First-principles data

rev-vdW-DF2 run on N-terminated (10-11) surface of epsilon-phase TaN containing one Ge-on-Ta point defect at a depth of 3.3 Å finished: Ge height above the topmost atoms of the clean surface = -3.38 Å, shift of Ge from its lattice site = 0.08 Å, Ge–N nearest-neighbour distance = 2.09 Å, net charge on germanium (Bader partitioning) = 0.53 e, maximum displacement of the host atoms = 0.20 Å
HSE06 ΔSCF run on HfO2/SiO2 gate stack on Si0.75Ge0.25(001) biaxially strained to Si, O atom (bonded to 2 Si at 1.63 to 1.67 Å with an angle of 141°; 3.4 Å from the defect's centre; 1.0 Å into the amorphous SiO2 from the Si0.75Ge0.25/SiO2 interface at the channel's upper face) at a Si dangling bond (backed by two Si and one Ge) (charge 0; spin moment 1 μB; 0.5 Å into the Si0.75Ge0.25 from the Si0.75Ge0.25/SiO2 interface at the channel's upper face) in a stack (remark: atoms' shifts narrowly missed their lab check; one small model of the interface; the alloy is an ordered stand-in; the mean of any spin-split line) finished: O 1s CLS vs. the average BE in the interior of the defect-free a-SiO2 layer atop the channel = -0.70 eV
DFT (PBEsol) run on Rh_5 on clean ZrN(100), lowest-lying isomer found, unreacted with the support (remark: the same calculation in r2SCAN+rVV10 missed its lab check) finished: Eb = [n E_adatom/slab − E_cluster/slab − (n − 1) E_slab]/n = 0.62 eV, energy to remove one atom from the cluster as an isolated adatom = 1.31 eV, per-atom energy with the bulk metal as zero = 0.82 eV, Eb = (E_slab + n E_atom − E_cluster/slab)/n = 5.86 eV, fragmentation energy, N → 3 + 2 atoms, both fragments adsorbed = 1.26 eV
LAK on r2SCAN geometries run on amorphous In-Ga-Zn oxide (In:Ga:Zn = 1:1:4), H atom (of a hydroxyl; nearest O at 0.984 and 1.90 Å; its O has Zn at 1.99 Å (which has 4 O), Zn at 2.04 Å (5 O), Zn at 2.14 Å (5 O)) at interstitial H (charge +1; as a hydroxyl; nearest metals Zn at 2.3 Å, Zn at 2.4 Å, Zn at 2.4 Å, Zn at 2.6 Å and Zn at 2.7 Å) (remark: such values missed their lab check, which had only other elements; a learned potential made the glass; includes a lasting rearrangement of the glass) finished: C_Q (e²qQ/h) of ²H = 0.236 MHz, η (EFG) = 0.06